Simulation summary

- Tl3AsSe3 (space group R3m): r2SCAN+rVV10 formation enthalpy -0.4 eV per atom
- Mn2Ru3Al4 (space group P-3m1): r2SCAN meta-GGA formation enthalpy -0.5 eV per atom
- AgSc7Hf16N16 (space group Fmmm): r2SCAN meta-GGA formation enthalpy -1.5 eV per atom
- CdIn2SnAs4 (space group I-42m): r2SCAN+rVV10 formation enthalpy -0.3 eV per atom
- La15Ni20BeP20O10 (space group I4/m), no spin: r2SCAN meta-GGA formation enthalpy -1.7 eV per atom
- TaS5 (space group P2_1/m): r2SCAN meta-GGA formation enthalpy -0.5 eV per atom
- CaIn2S4 (space group Pnma): r2SCAN+rVV10 formation enthalpy -1.3 eV per atom
- Bi2InNbO7 (space group Imma): HSE06 hybrid DFT formation enthalpy -1.7 eV per atom
- NbIr (space group Pmma): r2SCAN meta-GGA formation enthalpy -0.6 eV per atom
- CoBe16Sn7Ge8As32 (space group P-4): r2SCAN meta-GGA formation enthalpy -0.2 eV per atom
- CrTiN2 (space group R-3m): r2SCAN+rVV10 formation enthalpy -1.5 eV per atom
- Zr4CN3 (space group R-3m): r2SCAN meta-GGA formation enthalpy -1.7 eV per atom
- ThZn12 (space group I4/mmm): r2SCAN meta-GGA formation enthalpy -0.2 eV per atom
- LiRuGe4 (space group I4/mcm): r2SCAN meta-GGA formation enthalpy -0.2 eV per atom
- CuAu5Si (space group P4/mmm): r2SCAN meta-GGA formation enthalpy 0.0 eV per atom
- ThPtAl4 (space group Cmcm): r2SCAN meta-GGA formation enthalpy -0.7 eV per atom